| Crystal | Space group | Case | Functional | Remark | Rigid ΔW<sub>sep</sub> per Co atom (doped minus pure crystal) [eV] | Critical stress σ<sub>c</sub> for rigid cleavage, estimated at the r²SCAN peak-stress opening [GPa] | Relative change in maximum cleavage stress with respect to the pristine crystal, estimated at the separation where the r²SCAN traction peaks [%] |
|---|---|---|---|---|---|---|---|
| molybdenum disilicide (MoSi<sub>2</sub>) | I4/mmm | (001) cleavage with Co replacing Mo atoms at the fracture plane, C11b-type structure, Co coverage 2.44 nm⁻² (1 per 4 in-plane primitive cells), neutral supercell, cut across a 1.33 Å interplanar gap, both faces Si-terminated | PBEsol on rescaled r²SCAN geometries | not checked against measurements | -1.17 | 33.3 | -7.0 |